an isolated slab with 3 metal-atom layers built from bulk ferroelectric Pca21 HfO2 in the (001) orientation (polar axis c, with 2 H2O taken up on each face and 1 × (H⁺ taken off on the positive face and H⁺ added on the negative face) per 26 Å² cell) was studied in r2SCAN on r2SCAN+rVV10 geometries (remark: not checked against measurements), where its surface energy (mean of both faces, relative to the crystal and free H2O at 0 K) equals -0.2 J/m², its energy relative to the bulk monoclinic (P21/c) phase and free H2O at 0 K equals -59.7 meV per cation, its energy of the crystal that it was cut from relative to the bulk monoclinic (P21/c) phase equals 61.7 meV per cation and its energy change from the bare film (per cell, taking up H2O, negative if favorable) equals -8.701 eV.
Within r2SCAN+rVV10, a freestanding (-111)-oriented monoclinic Hf0.5Zr0.5O2 (P21/c) thin film with a thickness of 5 cation layers (Hf and Zr in alternate planes, with 1 × (O added as a peroxide) on each face per 44 Å² cell) (remark: not checked against measurements) is found to have a surface energy (mean of both faces, relative to the crystal and free O2 at 0 K) of 1.5 J/m², an energy relative to the bulk monoclinic (P21/c) phase and free O2 at 0 K of 408.2 meV per cation, an energy change from the bare film (per O added as a peroxide, taking up O2, negative if favorable) of 0.161 eV, a magnitude of the difference between its faces' vacuum levels of 0.03 eV and a change in ionisation energy from the bare film (from the bulk band edge, mean of both faces) of 0.20 eV.
Within PBEsol on r2SCAN+rVV10 geometries, a free-standing (112) film of 8 cation layers cut from tetragonal (P42/nmc) ZrO2 (indexed on a 3.6 × 3.6 × 5.2 Å cell, with 1 NH3 taken up on each face per 37 Å² cell) (remark: not checked against measurements; it may have no barrier to the lower form; only metastable) is found to have a surface energy (mean of both faces, relative to the crystal and free NH3 at 0 K) of 1.0 J/m², an energy relative to the bulk monoclinic (P21/c) phase and free NH3 at 0 K of 356.6 meV per cation and an energy change from the bare film (per NH3 taken up, negative if favorable) of -1.446 eV.
Within PBEsol on r2SCAN+rVV10 geometries, a substrate-free ultrathin film of anatase-type TiO2 (parent space group I41/amd, (001) orientation, 6 cation layers) (2×2 cell, with 3 H2O taken up on each face per 57 Å² cell) (remark: the same calculation in r2SCAN+rVV10 missed its lab check) is found to have a surface energy (mean of both faces, relative to the crystal and free H2O at 0 K) of 0.1 J/m² and an energy change from the bare film (per H2O taken up, negative if favorable) of -1.169 eV.
a free-standing (0001) film of 8 cation layers cut from α (corundum, R-3c) Al2O3 (indexed on a 4.8 × 4.8 × 13.0 Å cell, with 1 × (O replaced by 2 F) on each face per 20 Å² cell) was studied in PBEsol on r2SCAN+rVV10 geometries (remark: not checked against measurements), where its surface energy (mean of both faces, relative to the crystal and free HF and H2O at 0 K) equals 0.2 J/m², its energy relative to the bulk α (corundum, R-3c) phase and free HF and H2O at 0 K equals 23.3 meV per cation, its energy change from the bare film (per O replaced by 2 F, taking up HF and giving off H2O, negative if favorable) equals -2.073 eV and its magnitude of the difference between its faces' vacuum levels equals 0.00 eV.